Au₂In (space group No. 194) / SevenNet-0 (machine-learned potential) / E_f: -0.12 eV per atom